Simulation summary

With SOGGA, we obtain for V2CuC (R3m) (remark: doubtful: it includes the strain energy of another functional's geometry) an enthalpy of formation of -0.24 eV/atom.